2×1 reconstruction of the Si0.5Ge0.5 (100) surface terminated with one hydrogen per dimerized atom, reaction Si-H* + GeCl4 → Si-GeCl3* + HCl, cell footprint 1.22 nm² / HSE06-D3(BJ)//r²SCAN+rVV10 (remark: not checked against measurements; one random arrangement of the alloy; other bonds change too) / reaction energy (from the separated reactants to the adsorbed products): -0.71 eV / reaction energy (from the separated reactants to the separated products): -0.56 eV / desorption energy of the gaseous product: 0.15 eV
NH2/H-terminated Si(100)-(2×1) (one of each per dimer, all NH2 on the same side of the dimer row), reaction Si-H* + Hf(MeCp)2Me(OMe) → Si-Hf(MeCp)2(OMe)* + CH4 (Hf(MeCp)2Me(OMe) = methoxo(methyl)bis(methylcyclopentadienyl)hafnium), cell footprint 1.18 nm² / optB88-vdW//r²SCAN+rVV10 (remark: not checked against measurements; the gaseous product is hardly bound there) / reaction energy (from the separated reactants to the adsorbed products): -0.37 eV
clean W(110) surface, reaction C8H17S* → C8H17* + S* at a full inhibitor layer of 1-octanethiol (bound by OctSH → C8H17S* + ½ H2; 6.1 per nm²), cell footprint 1.48 nm² / rev-vdW-DF2//r²SCAN+rVV10 (remark: r2SCAN+rVV10 missed its lab check on layers' densities and losses; the products may lie far above their lowest places) / reaction energy (to the adsorbed products): 0.25 eV
clean TiN(100), reaction Cu(dmap)2 → Cu(dmap)* + dmap* (Cu(dmap)2 = bis(1-dimethylamino-2-propoxo)copper), cell footprint 1.78 nm² / optB88-vdW//r²SCAN+rVV10 (remark: not checked against measurements; a structure isn't fully relaxed) / reaction energy (from the separated reactants to the adsorbed products): -4.14 eV
bare Ru(10-10), reaction HfCl4 → HfCl4* (between the inhibitors) at a full inhibitor layer of (dimethylamino)trimethylsilane (bound by SiMe3(NMe2) → SiC5H14N* + ½ H2; 2.2 per nm²), 0.92 nm² cell / r²SCAN+rVV10 (remark: not checked against measurements; r2SCAN+rVV10's magnetism here may be an artefact) / reaction energy (from the separated reactants to the adsorbed products): -2.41 eV
clean distorted cubic-phase TaN(100), reaction HfCl4 → HfCl3* + Cl* at a full inhibitor layer of 3-hexyne (bound by hexyne → C6H9* + ½ H2; 3.2 per nm²), cell footprint 1.54 nm² / rev-vdW-DF2//r²SCAN+rVV10 (remark: not checked against measurements; its electronic state is in doubt; the ideal slab's distortion is peculiar to this cell; the inhibitors move aside, over an unknown barrier) / reaction energy (from the separated reactants to the adsorbed products): 0.74 eV
amorphous SiO2 with 4.1 OH per nm², reaction CCTBA → Co2(CO)5(C6H10)* + CO (CCTBA = dicobalt hexacarbonyl tert-butylacetylene) at a full inhibitor layer of (dimethylamino)trimethylsilane (bound by SiMe3(NMe2) + H* → SiC3H9* + C2H7N; 2.8 per nm²), less one molecule per cell,, 1.45 nm² cell / optB88-vdW//r²SCAN+rVV10 (remark: not checked against measurements; one patch of a glass that a learned potential made; the slab has a lower form) / reaction energy (from the separated reactants to the adsorbed products): 0.26 eV / reaction energy (from the separated reactants to the separated products): 0.45 eV
bare Co(0001), reaction HfCl4 → HfCl3* + Cl* at a full inhibitor layer of trimethoxy(propyl)silane (bound by Si(nPr)(OMe)3 → SiC6H15O3* + ½ H2; 1.4 per nm²), less one molecule per cell,, 1.47 nm² cell / rev-vdW-DF2//r²SCAN+rVV10 (remark: not checked against measurements) / reaction energy (from the separated reactants to the adsorbed products): -1.99 eV
clean Ta(110) surface, reaction Hf(NMe2)4 → HfC6H18N3* + C2H5N* + H* (in which further bonds part too; Hf(NMe2)4 = tetrakis(dimethylamido)hafnium), cell footprint 1.23 nm² / RPBE//r²SCAN+rVV10 (remark: not checked against measurements) / reaction energy (from the separated reactants to the adsorbed products): -1.75 eV
clean (001) surface of C54-type TiSi2, reaction [C2H5O]* + Hf(NMe2)4 → NMe2* + [C2H5O]Hf(NMe2)3 (Hf(NMe2)4 = tetrakis(dimethylamido)hafnium) at a full inhibitor layer of ethanol (bound by EtOH → C2H5O* + H*; 5.1 per nm²), cell footprint 1.57 nm² / rev-vdW-DF2//r²SCAN+rVV10 (remark: not checked against measurements; a surface atom is drawn up, over an unknown barrier; the slab has a lower form) / reaction energy (from the separated reactants to the separated products): 0.11 eV
clean Pt(111) surface, reaction C5H7O2* + H2O → Hacac + OH* at a full inhibitor layer of acetylacetone (enol) (bound by Hacac → C5H7O2* + ½ H2; 2.4 per nm²), cell footprint 1.67 nm² / r²SCAN+rVV10 (remark: this method missed its lab check on layers' densities and losses; other bonds change too) / reaction energy (from the separated reactants to the adsorbed products): 0.23 eV / reaction energy (from the separated reactants to the separated products): 1.28 eV / desorption energy of the gaseous product: 1.05 eV
amorphous WO3 with 4.1 OH per nm² (a model of tungsten's native oxide), carrying the product of O-H* + Ru(C6H6)(chd) → O-Ru(C6H6)(chd·H)*, reaction Ru(C6H6)(chd·H)* + H2 → RuH(C6H6)* + chd·H2, cell footprint 1.46 nm² / HSE06-D3(BJ)//r²SCAN+rVV10 (remark: not checked against measurements; one patch of a glass that a learned potential made) / reaction energy (from the separated reactants to the separated products): -0.12 eV